Simulation summary

tetragonal Rh3Cu2Ag2 [I4mm] was studied in PET-OMat-S (machine-learned potential), where its relative energy E_rel (reference: Cmcm ordering) equals -16.77 meV per atom.
Within DFT (PBEsol), tetragonal Ba3ScAlO6 [I4mm] is found to have a relative energy E_rel (reference: Cmcm ordering) of 42.54 meV per atom.
Within DFT (r2SCAN), TlInCuCl2Br2 [Cmmm] (remark: doubtful: it includes the strain energy of another functional's geometry) is found to have a relative energy E_rel (reference: Cmcm ordering) of 0.413 meV per atom.
Within r²SCAN+D3(BJ), monoclinic AgNCO [Cm] is found to have a relative energy E_rel (reference: Cmcm ordering) of 27.01 meV per atom.
orthorhombic TaNbRu3 [Cmmm] was studied in BEEF-vdW (remark: doubtful: it includes the strain energy of another functional's geometry), where its relative energy E_rel (reference: Cmcm ordering) equals 0.302 meV per atom.